| compound | case | functional | remark | result |
|---|---|---|---|---|
| aqueous protolytic equilibrium [Sc(H$_{2}$PO$_{4}$)(H$_{2}$O)$_{5}$]²⁺ ⇄ [Sc(HPO$_{4}$)(H$_{2}$O)$_{5}$]⁺ + H⁺ | ligand, in any protonation state: phosphate | r²SCAN-D4/SMD//B3LYP-D4 with 12 explicit outer waters | the same calculation in ωB97M-V/SMD missed its lab check; the method's mean absolute error on like measurements is 2.6 log units | −log K$_{a}$ at 25 °C 0.3 |
| the aqueous equilibrium [Fe(C10H12N2O8)(H2O)]⁻ ⇌ [Fe(C10H12N2O8)(OH)]²⁻ + H⁺ | ligand, in any protonation state: ethylenediaminetetraacetate | r²SCAN-D4/SMD//B3LYP-D4 with no outer waters and a literature proton hydration energy | the same calculation in ωB97M-V/SMD missed its lab check; the method's mean absolute error on like measurements is 4.0 log units | −log K$_{a}$ at 25 °C 12.8 |
| ionization equilibrium [Co(C$_{3}$H$_{2}$O$_{4}$)(H$_{2}$O)$_{4}$]⁺ ⇌ H⁺ + [Co(C$_{3}$H$_{2}$O$_{4}$)(OH)(H$_{2}$O)$_{3}$] in aqueous media | ligand, in any protonation state: malonate | r²SCAN-D4/SMD//B3LYP-D4 with no outer waters and a literature proton hydration energy | the same calculation in ωB97M-V/SMD missed its lab check; the method's mean absolute error on like measurements is 4.0 log units | −log K$_{a}$ at 25 °C 2.3 |
| acid ionization [GaF$_{3}$(H$_{2}$O)$_{3}$](aq) ⇌ H⁺(aq) + [GaF$_{3}$(OH)(H$_{2}$O)$_{2}$]⁻(aq) | - | PBE0-D3(BJ)/SMD//B3LYP-D4 with 12 explicit outer waters | the same calculation in ωB97M-V/SMD missed its lab check; the method's mean absolute error on like measurements is 2.2 log units | −log K$_{a}$ at 25 °C 5.9 |
| conversion of [Hg(C$_{2}$O$_{4}$)(H$_{2}$O)$_{3}$] to [Hg(C$_{2}$O$_{4}$)(OH)(H$_{2}$O)]⁻ in water by H⁺ dissociation coupled with H$_{2}$O elimination | ligand, in any protonation state: oxalate | PBE0-D3(BJ)/SMD//B3LYP-D4 with no outer waters and a literature proton hydration energy | the same calculation in ωB97M-V/SMD missed its lab check; the method's mean absolute error on like measurements is 4.1 log units | −log K$_{a}$ at 25 °C 0.8 |
| aqueous protolytic equilibrium [Ce(C$_{2}$H$_{7}$O$_{7}$P$_{2}$)(H$_{2}$O)$_{6}$]²⁺ ⇄ [Ce(C$_{2}$H$_{6}$O$_{7}$P$_{2}$)(H$_{2}$O)$_{6}$]⁺ + H⁺ | ligand, in any protonation state: 1-hydroxyethane-1,1-diphosphonate | LC-ωPBE-D3(BJ)/SMD//B3LYP-D4 with no outer waters and a literature proton hydration energy | the same calculation in ωB97M-V/SMD missed its lab check; the method's mean absolute error on like measurements is 4.1 log units | −log K$_{a}$ at 25 °C 0.3 |
| acid dissociation [Hg(CH$_{3}$N$_{5}$)(OH)(H$_{2}$O)$_{2}$]⁺(aq) ⇌ [Hg(CH$_{2}$N$_{5}$)(OH)(H$_{2}$O)](aq) + H$_{2}$O + H⁺(aq) | ligand, in any protonation state: 5-aminotetrazolate | ωB97M-V/C-PCM//B3LYP-D4 with no outer waters and a literature proton hydration energy | the same calculation in ωB97M-V/SMD missed its lab check | −log K$_{a}$ at 25 °C -0.9 |
| acid dissociation [La(SO$_{4}$)(H$_{2}$O)$_{8}$]⁺(aq) ⇌ [La(SO$_{4}$)(OH)(H$_{2}$O)$_{6}$](aq) + H$_{2}$O + H⁺(aq) | ligand, in any protonation state: sulfate | r²SCAN-D4/SMD//B3LYP-D4 with 12 explicit outer waters | the same calculation in ωB97M-V/SMD missed its lab check; the method's mean absolute error on like measurements is 2.6 log units | −log K$_{a}$ at 25 °C 6.1 |
| aqueous dissociation step [As(HPO$_{4}$)(OH)$_{4}$]⁻ = [AsO$_{2}$(HPO$_{4}$)(OH)]²⁻ + H$_{2}$O + H⁺ | ligand, in any protonation state: phosphate | PBE0-D3(BJ)/SMD//B3LYP-D4 with no outer waters and a literature proton hydration energy | the same calculation in ωB97M-V/SMD missed its lab check; the method's mean absolute error on like measurements is 4.1 log units | −log K$_{a}$ at 25 °C 4.6 |
| acid dissociation equilibrium [Au(C$_{2}$H$_{8}$N$_{2}$)(H$_{2}$O)$_{2}$]³⁺ ⇌ [Au(C$_{2}$H$_{8}$N$_{2}$)(OH)(H$_{2}$O)]²⁺ + H⁺ in water | ligand, in any protonation state: ethylenediamine | PBE0-D3(BJ)/SMD//B3LYP-D4 with 12 explicit outer waters | the same calculation in ωB97M-V/SMD missed its lab check; the method's mean absolute error on like measurements is 2.2 log units | −log K$_{a}$ at 25 °C -3.0 |
| aqueous protolytic equilibrium [Ce(HO$_{2}$)$_{2}$(H$_{2}$O)$_{5}$]²⁺ ⇄ [Ce(HO$_{2}$)(O$_{2}$)(H$_{2}$O)$_{5}$]⁺ + H⁺ | ligand, in any protonation state: peroxide | PBE0-D3(BJ)/SMD//B3LYP-D4 with no outer waters and a literature proton hydration energy | the same calculation in ωB97M-V/SMD missed its lab check; the method's mean absolute error on like measurements is 4.1 log units | −log K$_{a}$ at 25 °C -1.0 |
| acid ionization [Ge(C$_{2}$H$_{3}$O$_{2}$)(C$_{2}$H$_{4}$O$_{2}$)(OH)$_{3}$](aq) ⇌ H⁺(aq) + [Ge(C$_{2}$H$_{3}$O$_{2}$)$_{2}$(OH)$_{3}$]⁻(aq) | ligand, in any protonation state: acetate | r²SCAN-D4/SMD//B3LYP-D4 with 12 explicit outer waters | the same calculation in ωB97M-V/SMD missed its lab check; the method's mean absolute error on like measurements is 2.6 log units | −log K$_{a}$ at 25 °C -0.3 |
| ionization of the monoanion [Au(SO$_{4}$)(H$_{2}$O)]⁻ to the dianion [Au(SO$_{4}$)(OH)]²⁻ and H⁺ in aqueous media | ligand, in any protonation state: sulfate | ωB97M-V/SMD//B3LYP-D4 with 12 explicit outer waters plus a DLPNO-CCSD(T) correction found without them | the same calculation in ωB97M-V/SMD missed its lab check; the method's mean absolute error on like measurements is 1.9 log units | −log K$_{a}$ at 25 °C 10.0 |
| the aqueous equilibrium [Au(C2HO4)(H2O)3]²⁺ ⇌ [Au(C2O4)(H2O)2]⁺ + H2O + H⁺ | ligand, in any protonation state: oxalate | ωB97M-V/SMD//B3LYP-D4 with 12 explicit outer waters | this method missed its lab check; the method's mean absolute error on like measurements is 1.6 log units; a species may have a lower form | −log K$_{a}$ at 25 °C -5.6; standard reaction Gibbs energy at 25 °C -32.2 kJ mol⁻¹ |
| acid ionization [Sn(C$_{3}$H$_{2}$O$_{4}$)(OH)$_{2}$(H$_{2}$O)$_{2}$](aq) ⇌ H⁺(aq) + [Sn(C$_{3}$H$_{2}$O$_{4}$)(OH)$_{3}$(H$_{2}$O)]⁻(aq) | ligand, in any protonation state: malonate | PBE0-D3(BJ)/SMD//B3LYP-D4 with 12 explicit outer waters | the same calculation in ωB97M-V/SMD missed its lab check; the method's mean absolute error on like measurements is 2.2 log units | −log K$_{a}$ at 25 °C 3.8 |
| aqueous protolytic equilibrium [Co(C$_{2}$H$_{7}$O$_{7}$P$_{2}$)(H$_{2}$O)$_{4}$]²⁺ ⇄ [Co(C$_{2}$H$_{6}$O$_{7}$P$_{2}$)(H$_{2}$O)$_{4}$]⁺ + H⁺ | ligand, in any protonation state: 1-hydroxyethane-1,1-diphosphonate | PBE0-D3(BJ)/SMD//B3LYP-D4 with 12 explicit outer waters | the same calculation in ωB97M-V/SMD missed its lab check; the method's mean absolute error on like measurements is 2.2 log units; a species may have a lower form | −log K$_{a}$ at 25 °C -1.4 |
| the aqueous equilibrium [Ba(C2H4NO2)(H2O)8]⁺ ⇌ [Ba(C2H4NO2)(OH)(H2O)6] + H2O + H⁺ | ligand, in any protonation state: glycinate | PBE0-D3(BJ)/SMD//B3LYP-D4 with no outer waters and a literature proton hydration energy | the same calculation in ωB97M-V/SMD missed its lab check; the method's mean absolute error on like measurements is 4.1 log units | −log K$_{a}$ at 25 °C 18.2 |
| acid dissociation [Ag(NO$_{3}$)(H$_{2}$O)$_{3}$] ⇌ [Ag(NO$_{3}$)(OH)]⁻ + H⁺ + 2 H$_{2}$O in water | ligand, in any protonation state: nitrate | r²SCAN-D4/SMD//B3LYP-D4 with no outer waters and a literature proton hydration energy | the same calculation in ωB97M-V/SMD missed its lab check; the method's mean absolute error on like measurements is 4.0 log units | −log K$_{a}$ at 25 °C 8.7 |
| acid dissociation equilibrium [Bi(C$_{2}$H$_{8}$N$_{2}$)(H$_{2}$O)$_{5}$]³⁺ ⇌ [Bi(C$_{2}$H$_{8}$N$_{2}$)(OH)(H$_{2}$O)$_{4}$]²⁺ + H⁺ in water | ligand, in any protonation state: ethylenediamine | ωB97M-V/SMD//B3LYP-D4 with 12 explicit outer waters | this method missed its lab check; the method's mean absolute error on like measurements is 1.6 log units | −log K$_{a}$ at 25 °C 0.2; standard reaction Gibbs energy at 25 °C 1.0 kJ mol⁻¹ |
| acid ionization [Ba(C$_{3}$H$_{2}$O$_{4}$)(H$_{2}$O)$_{6}$](aq) ⇌ H⁺(aq) + [Ba(C$_{3}$H$_{2}$O$_{4}$)(OH)(H$_{2}$O)$_{5}$]⁻(aq) | ligand, in any protonation state: malonate | PBE0-D3(BJ)/SMD//B3LYP-D4 with 12 explicit outer waters | the same calculation in ωB97M-V/SMD missed its lab check; the method's mean absolute error on like measurements is 2.2 log units; a species may have a lower form | −log K$_{a}$ at 25 °C 11.0 |
| ionization equilibrium [Y(SO$_{4}$)(H$_{2}$O)$_{7}$]⁺ ⇌ H⁺ + [Y(SO$_{4}$)(OH)(H$_{2}$O)$_{6}$] in aqueous media | ligand, in any protonation state: sulfate | PBE0-D3(BJ)/SMD//B3LYP-D4 with 12 explicit outer waters | the same calculation in ωB97M-V/SMD missed its lab check; the method's mean absolute error on like measurements is 2.2 log units | −log K$_{a}$ at 25 °C 5.3 |
| aqueous protolytic equilibrium [Co(C$_{2}$H$_{4}$NO$_{2}$)(H$_{2}$O)$_{4}$]²⁺ ⇄ [Co(C$_{2}$H$_{4}$NO$_{2}$)(OH)(H$_{2}$O)$_{3}$]⁺ + H⁺ | ligand, in any protonation state: glycinate | ωB97M-V/SMD//B3LYP-D4 with no outer waters and a literature proton hydration energy | this method missed its lab check; the method's mean absolute error on like measurements is 4.1 log units | −log K$_{a}$ at 25 °C -1.4; standard reaction Gibbs energy at 25 °C -8.1 kJ mol⁻¹ |
| acid ionization [Hf(H$_{3}$SiO$_{4}$)$_{2}$(OH)$_{2}$(H$_{2}$O)$_{2}$](aq) ⇌ H⁺(aq) + [Hf(H$_{3}$SiO$_{4}$)$_{2}$(OH)$_{3}$(H$_{2}$O)]⁻(aq) | ligand, in any protonation state: silicate | r²SCAN-D4/SMD//B3LYP-D4 with 12 explicit outer waters | the same calculation in ωB97M-V/SMD missed its lab check; the method's mean absolute error on like measurements is 2.6 log units | −log K$_{a}$ at 25 °C 2.9 |
| the aqueous equilibrium [Ca(C2H3O2)(H2O)6]⁺ ⇌ [Ca(C2H3O2)(OH)(H2O)4] + H2O + H⁺ | ligand, in any protonation state: acetate | ωB97M-V/C-PCM//B3LYP-D4 with no outer waters and a literature proton hydration energy | the same calculation in ωB97M-V/SMD missed its lab check | −log K$_{a}$ at 25 °C 14.3 |